Computed values

| Crystal | Space group | Functional | Enthalpy of mixing ΔH_mix from the R3̄m end members CuGaS₂ and CuAlS₂ [meV/atom] |
|---|---|---|---|
| Cu3Al2GaS6 | C2/m | LDA+U | 1.398 |